Computed values

Compound & Symmetry & Theory & Bulk modulus [GPa] & experiment \\
\hline
orthorhombic iron disilicide & #64 & r²SCAN & 197 & bulk modulus 243.5 GPa \\